Simulation summary

With HSE06 hybrid DFT, we obtain for MgCdZn2S4 [#121] (+0.75% biaxial strain in the (001) plane) a strain perpendicular to the (001) plane of -0.938 %.
With HSE06 hybrid DFT, we obtain for Pb6SSeTe4 [#8] a calculated band gap Eg of 1.02 eV.
Calculations on Rb2LiScH6 [#225] with DFT (PBEsol) (remark: doubtful) yield an orientationally averaged effective hole mass (harmonic average) of 1.844 mₑ.
Calculations on Ag2HgSiSe4 [#121] with r2SCAN meta-GGA yield a V/N of 25.9 Å³/atom.